Calculated properties

r2SCAN+rVV10 gives Pb4GeTeS4 (R-3m) a B$_{0}$ of 58 GPa.

r²SCAN predicts that Fe$_{4}$BaO$_{7}$ (P6$_{3}$/m, hexagonal) has a B$_{0}$ of 134 GPa.

r²SCAN predicts that In$_{2}$MgCu$_{2}$S$_{5}$ (Cm, monoclinic) has a B$_{0}$ of 70 GPa.

r²SCAN gives Cu$_{5}$Mg (F-43m, cubic) a B$_{0}$ of 123 GPa.

r²SCAN gives Hf2Pd3Zn (P4mm) a B$_{0}$ of 161 GPa.

r²SCAN predicts that Zn$_{2}$Au$_{4}$Ag$_{5}$ (P2/m, monoclinic) has a B$_{0}$ of 110 GPa.

r²SCAN predicts that WC-type zirconium monosulfide has a B$_{0}$ of 147 GPa.

r2SCAN+U gives Ca$_{3}$Ni$_{4}$MnS$_{8}$O$_{32}$ (C2/m, monoclinic) a B$_{0}$ of 72 GPa.

r2SCAN+rVV10 gives VCl3·6H2O (P21/c) a B$_{0}$ of 22 GPa.

r2SCAN+rVV10 predicts that Ir$_{2}$BiO$_{6}$ (P-31m, trigonal) has a B$_{0}$ of 150 GPa.

r²SCAN gives Ga$_{3}$RhY$_{3}$ (C2/m, monoclinic) a B$_{0}$ of 82 GPa.

r²SCAN predicts that Zn5Te4Se (P3m1) has a B$_{0}$ of 52 GPa.

PBEsol predicts that C15 Ir$_{2}$Y has a B$_{0}$ of 219 GPa.

r²SCAN predicts that eta-carbide Ni$_{3}$Mo$_{3}$C has a B$_{0}$ of 284 GPa.

r²SCAN gives Ag$_{3}$RhMg$_{4}$ (P4/mmm, tetragonal) a B$_{0}$ of 81 GPa.

PBEsol predicts that Zr$_{5}$N$_{2}$ (C2/c, monoclinic) has a B$_{0}$ of 156 GPa.